Simulation summary

Crystal; Space group; Method; Result
cubic Cs2F6Pd; Fm-3m, No. 225; r2SCAN meta-GGA; "C11 27.0 GPa; C12 12.8 GPa; C44 7.4 GPa"
tetragonal IrO6Sr2Zn; I4/m, No. 87; r2SCAN meta-GGA; "3d-projected electron count per Zn site in the occupied bands 9.9; occupied Zn 3d band centre relative to the VBM -5.04 eV; 5d-projected electron count per Ir site in the occupied bands 6.0; occupied Ir 5d band centre relative to the VBM -5.24 eV; 2p-projected electron count per O site in the occupied bands 5.1; occupied O 2p band centre relative to the VBM -2.98 eV"
hexagonal AuSmSn; P6_3mc, No. 186; r2SCAN meta-GGA; "5d-projected electron count per Sm site in the occupied bands 2.2; Sm 5d-band center vs. E_F (occupied states) -3.03 eV; 5d-projected electron count per Au site in the occupied bands 9.6; Au 5d-band center vs. E_F (occupied states) -5.50 eV; 5s-projected electron count per Sn site in the occupied bands 1.4; Sn 5s-band center vs. E_F (occupied states) -8.18 eV"
orthorhombic CuNiSc; Cmcm, No. 63; r2SCAN meta-GGA; "hyperbolic window width 0.00 eV; mean imaginary part of the interband dielectric function from 800 to 2500 nm 34"